Calculations on As₂Se₃ (No. 12) (-1.5% uniaxial strain along [100]) with r2SCAN+D3(BJ) yield a strain energy of 0.757 meV atom⁻¹ and a stress along the uniaxial loading direction (positive for tension) of -0.616 GPa.